Computed values

Calculations on V4Ni5Rh4 (I4/m) with r²SCAN yield an unscreened intraband plasma energy of 2.33 eV, a smallest eigenvalue of the unscreened plasma frequency tensor of 2.07 eV, an energy of the lowest-lying plasmon of 11.04 eV, a solar absorptance at zero transmittance of 33 %, a daylight transmittance of a 10 nm film of 8 % and an energy width ΔE of the hyperbolic window of 0.00 eV.
With r²SCAN, we obtain for tetragonal Ta5W4Ru (P4/mmm, No. 123) an unscreened intraband plasma energy of 5.78 eV, a smallest eigenvalue of the unscreened plasma frequency tensor of 4.61 eV, a plasmonic FOM (−Re ε/Im ε) at 633 nm of 0.16, a solar absorptance at zero transmittance of 37 %, a daylight transmittance of a 10 nm film of 22 % and an energy width ΔE of the hyperbolic window of 0.00 eV.
With r²SCAN, we obtain for rhombohedral CoPdGe4 (R-3m, No. 166) an unscreened intraband plasma energy of 4.69 eV, a smallest eigenvalue of the unscreened plasma frequency tensor of 3.85 eV, an energy of the lowest-lying plasmon of 18.07 eV, a plasmonic FOM (−Re ε/Im ε) at 633 nm of 0.10, a solar absorptance at zero transmittance of 41 % and a daylight transmittance of a 10 nm film of 26 %.
With r²SCAN, we obtain for orthorhombic Y3Rh3Ga (Cmcm, No. 63) an unscreened intraband plasma energy of 3.01 eV, a smallest eigenvalue of the unscreened plasma frequency tensor of 2.21 eV, an energy of the lowest-lying plasmon of 12.46 eV, a plasmonic FOM (−Re ε/Im ε) at 633 nm of 0.14, a solar absorptance at zero transmittance of 42 % and a daylight transmittance of a 10 nm film of 30 %.
Calculations on ErCo4B (P6/mmm) with r²SCAN yield an unscreened intraband plasma energy of 3.37 eV, a smallest eigenvalue of the unscreened plasma frequency tensor of 2.84 eV, an energy of the lowest-lying plasmon of 16.02 eV, a plasmonic FOM (−Re ε/Im ε) at 633 nm of 0.25, a solar absorptance at zero transmittance of 38 % and a daylight transmittance of a 10 nm film of 22 %.
With r²SCAN, we obtain for tetragonal Ca2Ir3ZnGe4 (P-4m2, No. 115) an unscreened intraband plasma energy of 4.40 eV, a smallest eigenvalue of the unscreened plasma frequency tensor of 2.92 eV, an energy of the lowest-lying plasmon of 16.86 eV, a plasmonic FOM (−Re ε/Im ε) at 633 nm of 1.1, a solar absorptance at zero transmittance of 35 % and a daylight transmittance of a 10 nm film of 41 %.
With r²SCAN, we obtain for monoclinic Sc2Ni2Ge (C2/c, No. 15) an unscreened intraband plasma energy of 2.76 eV, a smallest eigenvalue of the unscreened plasma frequency tensor of 2.30 eV, an energy of the lowest-lying plasmon of 14.93 eV, a plasmonic FOM (−Re ε/Im ε) at 633 nm of 0.06, a solar absorptance at zero transmittance of 43 % and a daylight transmittance of a 10 nm film of 28 %.
Calculations on monoclinic La3Ag4Ga2 (C2/m, No. 12) with r²SCAN yield an unscreened intraband plasma energy of 3.46 eV, a smallest eigenvalue of the unscreened plasma frequency tensor of 2.88 eV, an energy of the lowest-lying plasmon of 11.67 eV, a plasmonic FOM (−Re ε/Im ε) at 633 nm of 0.58, a solar absorptance at zero transmittance of 38 % and a daylight transmittance of a 10 nm film of 36 %.